Co3Cu2Mo2Rh in C222, orthorhombic was studied in r2SCAN+rVV10, where its E_form equals 0.14 eV per atom.
Ba3O4Sr in Amm2, orthorhombic was studied in DFT-HSE06, where its E_form equals -2.57 eV per atom.